Computed values

## R-3m Bi2Te3(0001)/P-3m1 TiS2(0001)
r2SCAN+rVV10 results
work of separation: 0.263 J m⁻²
shortest interfacial contact distance: 3.42 Å
interfacial dipole shift: -0.642 eV

## Fm-3m Cu(110)/Fm-3m PbF2(110), coincidence cell 3
r2SCAN+rVV10 results
remark: this method failed a lab check: work of separation
work of separation: 0.673 J m⁻²

## ZnMgS (25% Zn)/ZnSSe (56.25% Se) heterojunction on a (001) Zn0.6875Cd0.3125S substrate
HSE06 + spin-orbit coupling results
CBM of ZnS0.4375Se0.5625 relative to Zn0.25Mg0.75S: -0.265 eV
VBM of Zn0.25Mg0.75S relative to ZnS0.4375Se0.5625: -1.18 eV
calculated E_g(Zn0.25Mg0.75S): 4.14 eV
calculated E_g(ZnS0.4375Se0.5625): 2.69 eV

## I4/mmm MoSi2(001)/Cmcm CaSO4(010), coincidence cell 4
r2SCAN+rVV10 results
shortest interfacial contact distance: 2.08 Å
interfacial dipole shift: 0.948 eV

## a-HfO2 with a Tl3Lu metal gate
DFT-r2SCAN results
remark: a learned potential made the glass; this method failed a lab check: effective work function on HfO₂
effective gate work function φ_m,eff: 3.45 eV

## F-43m SiGe(110)/F-43m AlAs(110)
r2SCAN+rVV10 results
work of separation: 2.30 J m⁻²
shortest interfacial contact distance: 2.40 Å
interfacial dipole shift: 0.424 eV

## C2/m BiSe2(100) on Pm-3m BaSnO3(100)
r2SCAN+rVV10 with HSE06 band edges results
VBM of BiSe2 relative to BaSnO3: 2.06 eV
CBM of BiSe2 relative to BaSnO3: 0.419 eV

## monoclinic Y4Al6O15 (#15)
evGW0 results
calculated electronic band gap: 7.06 eV

## P42/mnm MgF2(100) on F-43m ZrCoBi(110)
r2SCAN+rVV10 with HSE06 band edges results
VBM of MgF2 relative to ZrCoBi: -6.66 eV
CBM of MgF2 relative to ZrCoBi: 1.67 eV

## Fm-3m Pt(100) on P213 ZrOS(100), fit 3
r2SCAN+rVV10 results
remark: this method failed a lab check: work of separation
work of separation: 2.70 J m⁻²

## Fm-3m Ag(110) on I4/mmm La2O2Te(103)
r2SCAN+rVV10 with HSE06 band edges results
remark: this method failed a lab check: a barrier's change between two metals on one substrate
φ_Bn: 1.18 eV
φ_Bp: 1.43 eV

## β-(In0.125Ga0.875)2O3/β-Al1.25In0.5Ga0.25O3 heterojunction on a (010) β-(In0.125Ga0.875)2O3 substrate
a dielectric-dependent hybrid + spin-orbit coupling results
CBM of β-Al1.25In0.5Ga0.25O3 relative to β-(In0.125Ga0.875)2O3: 0.653 eV
calculated E_g(β-(In0.125Ga0.875)2O3): 4.75 eV
calculated E_g(β-Al1.25In0.5Ga0.25O3): 5.50 eV

## Im-3m Na(100)/Pm-3m MgAg(100)
r2SCAN+rVV10 results
work of separation: 1.19 J m⁻²
shortest interfacial contact distance: 3.01 Å
contact potential difference Φ(Na) − Φ(MgAg): -1.58 eV

## Pm-3m TmAu(110) on P21/c As2Se3(010), fit 2
r2SCAN+rVV10 results
remark: this method failed a lab check: work of separation
work of separation: 1.75 J m⁻²

## P-31c Ti6O(0001) contact on F-43m BN(111)B
r2SCAN+rVV10 with HSE06 band edges results
remark: this method failed a lab check: a barrier's change between two metals on one substrate
φ_Bn: 4.57 eV
φ_Bp: 1.22 eV

## Pt(111)/LiF(110) interface
r2SCAN+rVV10 results
separation between the metal and substrate slabs: 2.57 Å